## Bi1 Na1 S2 [I4₁/amd, tetragonal]
N12 results
formation enthalpy: -0.7 eV per atom

## Pt2 Rh1 Sc1 [P4/mmm, tetragonal]
revTPSS results
formation enthalpy: -0.9 eV per atom

## Ag1 Al1 Mo5 Ru1 [Pmm2, orthorhombic]
HSE06 hybrid DFT results
formation enthalpy: 0.1 eV per atom

## SnSi3C2Ge2 [Pmm2]
SevenNet-0 (machine-learned potential) results
remark: doubtful: it relaxed to a cell whose proportions differ from the given one's by over 8%
formation enthalpy: 0.3 eV per atom